Simulation summary

According to HSE06, a neutral Se interstitial in Cu3AsSe4 (space group Pmn21) (32-atom cell, from the pure elements) (remark: doubtful: it includes the strain energy of another functional's geometry) has an E_form of 2.60 eV.

According to r²SCAN+rVV10, neutral S on the Te site (S_{Te}) (site 1 of 2) in Pd2Te2SeS (space group P21) (24-atom cell, from the pure elements) has an E_form of -0.41 eV.

According to r2SCAN, a neutral Si-on-Ti antisite in HfTi2SiO8 (space group P2/m) (48-atom cell, from the pure elements) has an E_form of 2.03 eV.

According to optB88-vdW, the neutral Al self-interstitial (Al_{i}) in Al7P2As3Sb2 (space group R3m) (56-atom cell, from the pure elements) (remark: doubtful: it includes the strain energy of another functional's geometry) has an E_form of 2.86 eV.

According to r2SCAN, a neutral Cl monovacancy (V_{Cl}) (2-fold site) in CdPbOCl2 (space group P21/c) (40-atom cell, from the pure elements) has an E_form of 3.62 eV.

According to BEEF-vdW, a neutral Sc monovacancy (V_{Sc}) in In2Sc6N (space group Fm-3m) (36-atom cell, from the pure elements) (remark: doubtful: it includes the strain energy of another functional's geometry) has an E_form of 1.56 eV.

At the PBEsol level, neutral O at an interstitial site (O_{i}) in Pt2YLa2 (space group P4/mbm) (30-atom cell, from the pure elements) shows an E_form of -5.59 eV.

At the HSE06 level, a neutral Nb vacancy in Ti2NbSn (space group P4/mmm) (32-atom cell, from the pure elements) (remark: doubtful: it includes the strain energy of another functional's geometry) shows an E_form of 2.00 eV.

According to r²SCAN+D3(BJ)-ATM, a neutral In vacancy (site 2 of 5) in In5Ga2As7 (space group R3m) (42-atom cell, from the pure elements) (remark: doubtful: it includes the strain energy of another functional's geometry) has an E_form of 3.76 eV.

According to PBEsol, a neutral Ta-on-Sb antisite in Ta2NbSb (space group P42/mmc) (32-atom cell, from the pure elements) has an E_form of 0.73 eV.

According to r2SCAN, a neutral Al vacancy in ScAl2P3 (space group P-6m2) (24-atom cell, from the pure elements) has an E_form of 3.48 eV.

According to HSE06, a neutral Se monovacancy (V_{Se}) (next to 6 Ca) in LaCa4Se5 (space group I4/mmm) (30-atom cell, from the pure elements) (remark: doubtful: it includes the strain energy of another functional's geometry) has an E_form of 4.90 eV.

At the HSE06 level, the neutral Zr self-interstitial (Zr_{i}) in Pd5ZrAs (space group P4/mmm) (28-atom cell, from the pure elements) (remark: doubtful: it includes the strain energy of another functional's geometry) shows an E_form of 1.54 eV.

At the r²SCAN+D3(BJ)+SOC level, a neutral Al monovacancy (V_{Al}) (site 4 of 6) in Al11Re4 (space group P-1) (30-atom cell, Re-rich) (remark: doubtful: it includes the strain energy of another functional's geometry) shows an E_form of 2.27 eV.

At the HSE06 level, neutral C on the Si site (C_{Si}) (site 11 of 11) in Ge4Si11C (space group Cm) (32-atom cell, from the pure elements) (remark: doubtful: it includes the strain energy of another functional's geometry) shows an E_form of 1.33 eV.

At the HSE06 level, neutral Cu on the Zr site (Cu_{Zr}) in Cu2Zr2GeSiSb2 (space group P-4m2) (32-atom cell, from the pure elements) (remark: doubtful: it includes the strain energy of another functional's geometry) shows an E_form of 3.63 eV.

At the HSE06 level, a neutral Co vacancy (site 2 of 2) in Co3CuAl4 (space group P4/mmm) (32-atom cell, from the pure elements) (remark: doubtful: it includes the strain energy of another functional's geometry) shows an E_form of 0.98 eV.

At the HSE06 level, a neutral Fe monovacancy (V_{Fe}) (site 1 of 4) in Ni3Fe5B4 (space group Amm2) (36-atom cell, from the pure elements) (remark: doubtful: it includes the strain energy of another functional's geometry) shows an E_form of 1.30 eV.

At the rMS-RPBEl level, a neutral C monovacancy (V_{C}) (site 1 of 2) in TaTiC (space group R3m) (24-atom cell, from the pure elements) (remark: doubtful: it includes the strain energy of another functional's geometry) shows an E_form of 2.47 eV.

According to SevenNet-l3i5 (machine-learned potential), a neutral Ca monovacancy (V_{Ca}) in Zn7NiCa2 (space group P-4m2) (30-atom cell, from the pure elements) has an E_form of 2.43 eV.

According to MS1, neutral As on the Nb site (As_{Nb}) (site 3 of 3) in Nb4Ta2As3P3 (space group C2) (36-atom cell, from the pure elements) (remark: doubtful: it includes the strain energy of another functional's geometry) has an E_form of 4.45 eV.

At the HSE06 level, a neutral La monovacancy (V_{La}) in LaNaSe2 (space group R-3m) (52-atom cell, from the pure elements) (remark: doubtful: it includes the strain energy of another functional's geometry) shows an E_form of 10.00 eV.

According to PBEsol, a neutral Ga monovacancy (V_{Ga}) in GaCuPd4As (space group P4/mmm) (28-atom cell, from the pure elements) has an E_form of 2.24 eV.

At the BLYP level, a neutral Ir monovacancy (V_{Ir}) in Al4NiIrRu2 (space group R-3m) (32-atom cell, from the pure elements) (remark: doubtful: it includes the strain energy of another functional's geometry) shows an E_form of 1.83 eV.

At the PBEsol level, a neutral Gd monovacancy (V_{Gd}) in GdCsS2 (space group P63/mmc) (32-atom cell, from the pure elements) shows an E_form of 9.91 eV.

At the PBEsol level, a neutral Sn interstitial in Mg3Ga2SnO8 (space group Cm) (28-atom cell, from the pure elements) shows an E_form of 6.56 eV.

At the BLYP level, neutral Bi on the Pd site (Bi_{Pd}) (site 1 of 4) in Bi2Pd9Hf (space group P4/mmm) (24-atom cell, from the pure elements) (remark: doubtful: it includes the strain energy of another functional's geometry) shows an E_form of 4.43 eV.

According to r²SCAN+SOC, a neutral Hf-on-Ir antisite in HfZrMoIr (space group F-43m) (32-atom cell, from the pure elements) (remark: doubtful: it includes the strain energy of another functional's geometry) has an E_form of 2.27 eV.

According to r2SCAN, neutral Zr on the Ca site (Zr_{Ca}) in ZrY2CaP4 (space group P2/m) (32-atom cell, from the pure elements) has an E_form of -1.00 eV.

According to PBEsol, a neutral Cu monovacancy (V_{Cu}) in CuY2Mg3 (space group R-3m) (24-atom cell, from the pure elements) has an E_form of 1.01 eV.

At the PET-OMAD-S (machine-learned potential) level, neutral Mg on the Zn site (Mg_{Zn}) in ZnRh2Mg (space group P4/mmm) (32-atom cell, from the pure elements) shows an E_form of 0.05 eV.

According to PET-MAD-S 1.6 (machine-learned potential), a neutral Sb-on-As antisite (site 3 of 3) in Ga3As2Sb (space group P-4m2) (24-atom cell, from the pure elements) has an E_form of 0.53 eV.